A Hg dopant on a Ga site in monoclinic gallia (Ga site surrounded by 6 O atoms averaging 2.00 Å away, m_tot(q = +1) = 2 μB, m_tot(q = 0) = 1 μB) was studied in HISS (remark: such values missed their lab check), where its emission FWHM at 0 K for electron capture in charge state +1 equals 0.48 eV.
An Os dopant on a Hf site in monoclinic hafnium dioxide (net magnetization 3 μB (q = +1), 2 μB (q = 0)) was studied in HISS (remark: the host also self-traps holes; such values missed their lab check), where its emission linewidth at 0 K for hole capture by the 0 charge state equals 0.53 eV.
A vacancy of O in HfSiO4 [I41/amd] (net spin 0 μB at charge -2 and 1 μB at charge -3) was studied in DFT (r2SCAN) (remark: the spin is unsure; a lower electronic state was found; such values missed their lab check), where its emission linewidth at 0 K for hole capture by the -3 charge state equals 0.54 eV.
Within DD-r²SCAN, interstitial Y in silicon-I (net magnetization 2 μB (q = +1), 3 μB (q = 0)) (remark: the spin is unsure; such values missed their lab check) is found to have an emission FWHM at 0 K for electron capture in charge state +1 of 0.08 eV and an emission linewidth at 0 K for hole capture by the 0 charge state of 0.10 eV.
Within HISS, a carbon divacancy in 4H-silicon carbide (on two quasi-cubic C lattice sites, total spin moment 1 μB in the +1 charge state and 0 μB in the 0 charge state) (remark: such values missed their lab check) is found to have an emission FWHM at 0 K for electron capture in charge state +1 of 0.43 eV and an emission linewidth at 0 K for hole capture by the 0 charge state of 0.41 eV.
A P dopant on a N site in beta-silicon nitride [#176] (3-coordinate N site, mean N–Si bond length 1.74 Å, spin-only moments 1 μB (charge -1) and 0 μB (charge -2), charge -2 in a higher-lying local minimum) was studied in DD-r²SCAN (remark: one charge is never the lowest (negative U); such values missed their lab check), where its emission linewidth at 0 K for hole capture by the -2 charge state equals 0.79 eV.
Within hybrid DFT (HSE06), a Ti dopant on a Ge site in argutite (germanium oxide) (net magnetization 0 μB (q = 0), 1 μB (q = -1)) (remark: such values missed their lab check) is found to have an emission linewidth at 0 K for hole capture by the -1 charge state of 0.61 eV.
Interstitial Ir in alpha-Al2O3 [R-3c] (net spin 0 μB at charge +1 and 1 μB at charge 0) was studied in HISS (remark: one charge is never the lowest (negative U); such values missed their lab check), where its emission FWHM at 0 K for electron capture in charge state +1 equals 0.69 eV and its emission linewidth at 0 K for hole capture by the 0 charge state equals 0.67 eV.
Within hybrid DFT (HSE06), a Hg dopant on a Si site in zinc-blende Si0.5Ge0.5 [#216] (ordered compound, not a random alloy, M_tot(q = -1) = 1 μB, M_tot(q = -2) = 0 μB) (remark: such values missed their lab check) is found to have an emission FWHM at 0 K for electron capture in charge state -1 of 0.11 eV.
Within HISS, Cu on In's site in bixbyite In2O3 [Ia-3] (on the In site with 6 O neighbours at a mean 2.18 Å, net spin 2 μB at charge 0 and 1 μB at charge -1, in a metastable form at charge -1) (remark: such values missed their lab check) is found to have an emission FWHM at 0 K for electron capture in charge state 0 of 0.49 eV.
N on Ge's site next to a vacancy of Ge in diamond-cubic Ge [Fd-3m] (net spin 0 μB at charge -1 and 1 μB at charge -2) was studied in HISS (remark: the spin is unsure; such values missed their lab check), where its emission FWHM at 0 K for electron capture in charge state -1 equals 0.09 eV and its emission linewidth at 0 K for hole capture by the -2 charge state equals 0.07 eV.
Within HISS, an O vacancy defect complexed with antisite Zn on the Ga sublattice in IGZO [#10] (ordered-cation model, O site with local environment Ga×2, Zn×2, mean 1.99 Å, N↑ − N↓ equivalent to 1 μB at q = 0 and 0 μB at q = -1) (remark: one charge is never the lowest (negative U); such values missed their lab check) is found to have an emission linewidth at 0 K for hole capture by the -1 charge state of 0.49 eV.